Computed values

BaRh₂GaAs(100) surface in I4mm, film 4.2 angstroms in thickness | DFT-LDA | D(E) averaged from about 0.2 eV below to about 0.2 eV above EF: 0.655 states/eV per atom
V3C in Pmmn, (100) surface, 4.1 Å film | GGA-PBEsol | D(E) averaged from about 0.2 eV below to about 0.2 eV above EF: 1.235 states/eV per atom
LaSc₅Zn₄, (101) slab, roughly 10 angstroms thick, using the ordered phase's crystallographic axes, outermost scandium atoms replaced by hafnium | r²SCAN | D(E) averaged from about 0.2 eV below to about 0.2 eV above EF: 1.042 states/eV per atom
Au₂AgZn(112̄0) surface in R3̄m, film 5.8 angstroms in thickness | HSE | D(E) averaged from about 0.2 eV below to about 0.2 eV above EF: 0.316 states/eV per atom
cubic UNi₂Sn(110) surface, film 4.5 angstroms in thickness | PBEsol+SOC | D(E) averaged from about 0.2 eV below to about 0.2 eV above EF: 2.002 states/eV per atom | largest on-site spin moment: 1.462 Bohr magnetons | largest orbital moment magnitude on any atom: 1.968 Bohr magnetons
Mn₃Au₄(110) surface in I4/mmm, film 7.0 angstroms in thickness | r²SCAN (remark: not the ground state) | D(E) averaged from about 0.2 eV below to about 0.2 eV above EF: 0.444 states/eV per atom | degree of spin polarisation around EF: -18.28 % | largest on-site spin moment: 4.418 Bohr magnetons
LaZrAs in P4/nmm, (001) surface, 8.2 Å film | mBEEF | D(E) averaged from about 0.2 eV below to about 0.2 eV above EF: 1.288 states/eV per atom
CaMgYZn in P4mm | HSE12s | D(E) averaged from about 0.2 eV below to about 0.2 eV above EF: 0.669 states/eV per atom | mean magnitude of the group velocity on the Fermi surface: 3.755 10⁵ m/s